Calculated properties

YRh3Ge2 in P6/mmm, no. 191 was studied in DFT-r2SCAN, where its first-neighbor distance r(Rh–Ge) equals 2.47 Å and its first-neighbor distance r(Y–Ge) equals 3.21 Å. Within DFT-r2SCAN, In2Ga5Al in P-1, no. 2 is found to have an avg. Bader charge (In) of 0.22 e, an avg. Bader charge (Ga) of -0.28 e and an avg. Bader charge (Al) of 0.93 e. Rb2ZrIBr5 in I4mm was studied in r2SCAN+rVV10, where its calculated spin-orbit-corrected direct band-gap energy equals 2.29 eV. Within r2SCAN+rVV10, Tl3YU2Te6 in C2/m, no. 12 is found to have a ΔE_hull of 3 meV/atom, an atomization energy per atom of 4.17 eV atom⁻¹, a crystal density of 7.63 g/cm³ and an E_form (SOC) of -0.915 eV atom⁻¹. Pt2TiGa in Pmmn, no. 59 was studied in DFT-r2SCAN, where its elastic stiffness constant C11 equals 293 GPa, its elastic stiffness constant C12 equals 105 GPa, its elastic stiffness constant C13 equals 189 GPa, its elastic stiffness constant C22 equals 432 GPa, its elastic stiffness constant C23 equals 129 GPa and its elastic stiffness constant C33 equals 307 GPa. hexagonal potassium hexafluoromanganate(IV) was studied in r2SCAN+U, where its depth of the other spin channel's band edge below the valence band maximum equals 0.22 eV and its spin splitting between the conduction band edges equals 0.66 eV. Within r2SCAN+rVV10, Fr2NaAmI6 in Fm-3m, no. 225 is found to have an Am-projected spin moment magnitude from a calculation with spin-orbit coupling of 5.80 μB and a net spin magnetic moment including spin–orbit interaction of 5.86 μB per formula unit. Zr5Pt in Cmmm, no. 65 was studied in DFT-r2SCAN, where its color coordinate L* equals 80, its a* equals 3, its b* value equals 2 and its chroma C* equals 3.